We ran r2SCAN+rVV10 on B2 RhGa (Pm-3m, No. 221) and found that its density is 10.69 g/cm³, its energy above competing phases is -68 meV/atom, its cohesive energy is 5.17 eV/atom and its states at Fermi level is 0.29 per eV per atom.
We ran r²SCAN on monoclinic Mg₂HgTe₃ (Cc, No. 9) and found that its density is 5.10 g/cm³, its energy above competing phases is 11 meV/atom and its cohesive energy is 2.55 eV/atom.
We ran r²SCAN on Ag16Cd7Ge8TcTe8Se24 (Cm) and found that its density is 5.72 g/cm³, its energy above competing phases is 62 meV/atom and its cohesive energy is 2.93 eV/atom.
We ran r²SCAN on orthorhombic Hf₄C₃O (Cmmm, No. 65) and found that its density is 12.96 g/cm³, its energy above competing phases is 24 meV/atom and its states at Fermi level is 0.20 per eV per atom.